{"formula": "(110) Ta3W4Mo surface", "sg": "P4/mmm", "case": "9.0 Å film", "xc": "HSE06 hybrid DFT", "calculated band gap [eV]": 0.0}
{"formula": "Li3AlGa2O6", "sg": "Cm", "xc": "HSE06 hybrid DFT", "calculated band gap [eV]": 2.8}